Computed values

We ran transition-state theory on optB88-vdW//r2SCAN+rVV10 on the reaction HfCp(NMe2)3 → C11H22HfN3* + H* (by C-H scission; HfCp(NMe2)3 = (cyclopentadienyl)tris(dimethylamido)hafnium) at a full inhibitor layer of hexanethiol (bound by HexSH → C6H13S* + ½ H2; 5.7 per nm²), less one molecule per cell, on Ru (0001), bare (supercell area 1.57 nm², p_gas = 10 Pa) (remark: not checked against measurements; from a constrained structure, not a true saddle; the final products' energy is unknown; with estimated vibrations) and found that its log10 of the site-normalised net rate (s⁻¹) at 150 °C, parallel reactions not considered is -54.1, its log10 of the site-normalised net rate (s⁻¹) at 250 °C, parallel reactions not considered is -45.1 and its log10 of the site-normalised net rate (s⁻¹) at 350 °C, parallel reactions not considered is -39.0.